Simulation summary

Q: What does HSE give for the point defect Si_Al in YAl3N4 (Cm, #8) (position 2a, x/a = 0.24, y/b = 0, z/c = 0.89)?
A: The E(1+/1-) - E_VBM is 3.47 eV and the E_CBM - E(1+/1-) is 0.26 eV.

Q: What does HSE give for the point defect V_O in SrLa2PtO5 (P4/mbm, #127) (Wyck. 2b, frac. coords. 0 0 0.5) (remark: further charges may be stable; The perfect crystal gains by a distortion that a defect or a carrier set off in another calculation, so it is probably unstable at 0 K, and these numbers are for the undistorted form)?
A: The E(2+/0) - E_VBM is 1.57 eV and the E_CBM - E(2+/0) is 2.26 eV.

Q: What does r²SCAN+rVV10 with HSE06 band edges give for the point defect Cl_Se in InSbSe (Cm, #8) (position 2a, x/a = 0.89, y/b = 0, z/c = 0.22)?
A: The E(1+/1-) - E_VBM is 1.25 eV and the E_CBM - E(1+/1-) is 0.26 eV.

Task: estimate the HSE result for F vacancy in PtF4 (Fdd2) (site 16b at 0.12 0.09 0.78) (remark: further charges may be stable).
Answer: E(0/1-) - E_VBM 2.97 eV and E_CBM - E(0/1-) 0.46 eV

Task: estimate the HSE result for the point defect Bi_Ca in Ca2Bi2Se5 (P-3m1, #164) (remark: further charges may be stable).
Answer: E(1+/0) - E_VBM 1.44 eV and E_CBM - E(1+/0) 0.00 eV

Task: estimate the HSE result for the point defect As_Se in Ta2Pd3Se8 (Pbam, #55) (Wyckoff site 4g, x = 0.03, y = 0.84, z = 0).
Answer: E(0/1-) - E_VBM 0.35 eV and E_CBM - E(0/1-) 0.89 eV

Task: estimate the r²SCAN result for the Sn_Hf–Ca_Hf complex in monoclinic HfO2 (remark: some electrons of Ca_Hf–Sn_Hf(-4) may be the host's own).
Answer: E(2-/4-) - E_VBM 4.18 eV

Q: What does r²SCAN with HSE06 band edges give for the point defect P_Si in Zn2SnSiAs4 (I-4, #82)?
A: The E(1+/0) - E_VBM is 1.12 eV, the E_CBM - E(1+/0) is 0.25 eV, the E(0/1-) - E_VBM is 1.36 eV and the E_CBM - E(0/1-) is 0.01 eV.